MgCo4Ga3 in P4/mmm by HSE → C33 303.0 GPa, C44 127.1 GPa, Poisson's ratio (Voigt–Reuss–Hill average) 0.235, longitudinal wave speed cL in a polycrystal 6.298 km s⁻¹, shear sound speed (polycrystalline) 3.706 km s⁻¹, Debye temperature ΘD from the average sound velocity 538.5 K
Ba2NiCu3Si2 in P3m1 by GGA-PBEsol → C33 107.0 GPa, C44 11.96 GPa, Poisson's ratio (Voigt–Reuss–Hill average) 0.317
Nb2Ti3Mo4 in P-3m1 by GGA-PBEsol → C33 292.6 GPa, C44 63.09 GPa, Poisson's ratio (Voigt–Reuss–Hill average) 0.361, longitudinal wave speed cL in a polycrystal 5.683 km s⁻¹, shear sound speed (polycrystalline) 2.651 km s⁻¹, Debye temperature ΘD from the average sound velocity 353.4 K
hexagonal Ti3RuNb2 in P6_3/mmc, hexagonal by GGA-PBEsol → C33 286.7 GPa, C44 65.05 GPa, Poisson's ratio (Voigt–Reuss–Hill average) 0.319, longitudinal wave speed cL in a polycrystal 6.059 km s⁻¹, shear sound speed (polycrystalline) 3.125 km s⁻¹, Debye temperature ΘD from the average sound velocity 411.1 K
rhombohedral ZrSc8P6 in R-3, rhombohedral, under an applied pressure of 1.5 GPa by GGA-PBEsol → C33 77.86 GPa, C44 70.43 GPa, Poisson's ratio (Voigt–Reuss–Hill average) 0.260, longitudinal wave speed cL in a polycrystal 6.162 km s⁻¹, shear sound speed (polycrystalline) 3.511 km s⁻¹, Debye temperature ΘD from the average sound velocity 432.2 K
tetragonal MoHf3C4 in I4/mmm, tetragonal by r²SCAN → C33 554.2 GPa, C44 181.3 GPa, Poisson's ratio (Voigt–Reuss–Hill average) 0.200, longitudinal wave speed cL in a polycrystal 6.708 km s⁻¹, shear sound speed (polycrystalline) 4.107 km s⁻¹, Debye temperature ΘD from the average sound velocity 592.0 K
tetragonal barium tungstate in I4_1/amd, tetragonal by GGA-PBEsol → C33 139.1 GPa, C44 14.48 GPa, Poisson's ratio (Voigt–Reuss–Hill average) 0.378, longitudinal wave speed cL in a polycrystal 3.728 km s⁻¹, shear sound speed (polycrystalline) 1.649 km s⁻¹, Debye temperature ΘD from the average sound velocity 207.9 K
tetragonal AlBa4 in I4/m, tetragonal, using the Ba4Ga cell parameters by GGA-PBEsol → C33 32.34 GPa, C44 11.96 GPa, Poisson's ratio (Voigt–Reuss–Hill average) 0.224, longitudinal wave speed cL in a polycrystal 2.407 km s⁻¹, shear sound speed (polycrystalline) 1.435 km s⁻¹, Debye temperature ΘD from the average sound velocity 131.6 K
tetragonal Ga2PdSc2 in P4/mbm, tetragonal by GGA-PBEsol → C33 145.3 GPa, C44 76.34 GPa, Poisson's ratio (Voigt–Reuss–Hill average) 0.295
tetragonal Ta2HfN in P4/nmm, tetragonal by GGA-PBEsol → C33 360.5 GPa, C44 86.97 GPa, Poisson's ratio (Voigt–Reuss–Hill average) 0.340, longitudinal wave speed cL in a polycrystal 4.657 km s⁻¹, shear sound speed (polycrystalline) 2.294 km s⁻¹, Debye temperature ΘD from the average sound velocity 312.2 K
Ba2AuNiSb2 in P-6m2 by HSE12 → C33 73.87 GPa, C44 25.56 GPa, Poisson's ratio (Voigt–Reuss–Hill average) 0.315, longitudinal wave speed cL in a polycrystal 3.387 km s⁻¹, shear sound speed (polycrystalline) 1.760 km s⁻¹, Debye temperature ΘD from the average sound velocity 189.1 K
YLuSb in P4/nmm, on the lattice of YScSb by r²SCAN → C33 193.1 GPa, C44 41.95 GPa, Poisson's ratio (Voigt–Reuss–Hill average) 0.267, longitudinal wave speed cL in a polycrystal 4.283 km s⁻¹, shear sound speed (polycrystalline) 2.415 km s⁻¹, Debye temperature ΘD from the average sound velocity 271.1 K
rhombohedral YScAsSb in R3m, rhombohedral by HSE → C33 125.9 GPa, C44 60.53 GPa, Poisson's ratio (Voigt–Reuss–Hill average) 0.242, longitudinal wave speed cL in a polycrystal 5.017 km s⁻¹, shear sound speed (polycrystalline) 2.928 km s⁻¹, Debye temperature ΘD from the average sound velocity 331.4 K
tetragonal Pd5NbSi in P4/mmm, tetragonal by GGA-PBEsol → C33 295.2 GPa, C44 67.70 GPa, Poisson's ratio (Voigt–Reuss–Hill average) 0.359, longitudinal wave speed cL in a polycrystal 5.308 km s⁻¹, shear sound speed (polycrystalline) 2.486 km s⁻¹, Debye temperature ΘD from the average sound velocity 337.8 K
trigonal InNbTaB in P-3m1, trigonal by GGA-PBEsol → C33 275.2 GPa, C44 115.7 GPa, Poisson's ratio (Voigt–Reuss–Hill average) 0.252, longitudinal wave speed cL in a polycrystal 5.331 km s⁻¹, shear sound speed (polycrystalline) 3.070 km s⁻¹, Debye temperature ΘD from the average sound velocity 402.3 K
CsMg4SbP2 in P4/mmm by HSE → C33 40.19 GPa, C44 5.57 GPa, Poisson's ratio (Voigt–Reuss–Hill average) 0.273, longitudinal wave speed cL in a polycrystal 3.897 km s⁻¹, shear sound speed (polycrystalline) 2.176 km s⁻¹, Debye temperature ΘD from the average sound velocity 238.3 K
Cd2SiTe4 in I-42m by AM05 → C33 29.30 GPa, C44 18.84 GPa, Poisson's ratio (Voigt–Reuss–Hill average) 0.274, longitudinal wave speed cL in a polycrystal 2.721 km s⁻¹, shear sound speed (polycrystalline) 1.518 km s⁻¹, Debye temperature ΘD from the average sound velocity 155.2 K
InAlSe2 in R-3m by r²SCAN → C33 91.81 GPa, C44 16.97 GPa, Poisson's ratio (Voigt–Reuss–Hill average) 0.300, longitudinal wave speed cL in a polycrystal 3.978 km s⁻¹, shear sound speed (polycrystalline) 2.125 km s⁻¹, Debye temperature ΘD from the average sound velocity 246.6 K
trigonal Zn3Mg3Se5Te in P3m1, trigonal by r²SCAN → C33 97.05 GPa, C44 17.77 GPa, Poisson's ratio (Voigt–Reuss–Hill average) 0.325, longitudinal wave speed cL in a polycrystal 4.370 km s⁻¹, shear sound speed (polycrystalline) 2.228 km s⁻¹, Debye temperature ΘD from the average sound velocity 252.7 K
CaAgTeF in P4/nmm by GGA-PBEsol → C33 76.54 GPa, C44 29.15 GPa, Poisson's ratio (Voigt–Reuss–Hill average) 0.310, longitudinal wave speed cL in a polycrystal 3.953 km s⁻¹, shear sound speed (polycrystalline) 2.074 km s⁻¹, Debye temperature ΘD from the average sound velocity 254.2 K
rhombohedral lead metastannate in R-3, rhombohedral by GGA-PBEsol → C33 18.37 GPa, C44 17.87 GPa, Poisson's ratio (Voigt–Reuss–Hill average) 0.253, longitudinal wave speed cL in a polycrystal 3.075 km s⁻¹, shear sound speed (polycrystalline) 1.770 km s⁻¹, Debye temperature ΘD from the average sound velocity 229.9 K
Ag4SnSb in P4mm by HSE → C33 134.3 GPa, C44 1.67 GPa, Poisson's ratio (Voigt–Reuss–Hill average) 0.430
rhombohedral Co3Sc4 in R-3m, rhombohedral, using the Sc4Ir3 cell parameters by GGA-PBEsol → C33 77.22 GPa, C44 47.30 GPa, Poisson's ratio (Voigt–Reuss–Hill average) 0.294, longitudinal wave speed cL in a polycrystal 4.682 km s⁻¹, shear sound speed (polycrystalline) 2.530 km s⁻¹, Debye temperature ΘD from the average sound velocity 319.7 K
EuMnAlIn2 in P4/mmm by GGA-PBEsol → C33 175.8 GPa, C44 13.91 GPa, maximum spin magnetic moment on a single atom 6.925 μ_B, Poisson's ratio (Voigt–Reuss–Hill average) 0.323, longitudinal wave speed cL in a polycrystal 3.999 km s⁻¹, shear sound speed (polycrystalline) 2.046 km s⁻¹